DFT results

hybrid DFT (HSE06) predicts that the (001) surface of Y5InTe4 [I4/m] (9.1 Å film) has an electron work function of 3.12 eV.